First-principles data

monoclinic hafnium oxide in P2<sub>1</sub>/c, Ru<sub>i</sub>, charge +1, spin 1/2, about Ci symmetry, nucleus: Ru with 4 O at 2.06 to 2.07 Å and 2 Hf at 2.52 Å, part of the defect and with the most spin / PBEsol on HSE06 geometries (remark: transition-metal guests' couplings missed their lab check; the orbital term is left out, and may be large) / isotropic HFCC of ¹⁰¹Ru: -168 MHz / ¹⁰¹Ru anisotropic hyperfine constant b (A∥ = a + 2b): -26.5 MHz
diamond cubic silicon, Ru<sub>i</sub>, charge 0, spin 1, about Td symmetry, nucleus: Ru with 10 Si at 2.43 to 2.74 Å, part of the defect and with the most spin / HSE (remark: transition-metal guests' couplings missed their lab check; the orbital term is left out, and may be large) / isotropic HFCC of ¹⁰¹Ru: 53.7 MHz / ¹⁰¹Ru anisotropic hyperfine constant b (A∥ = a + 2b): 0.00 MHz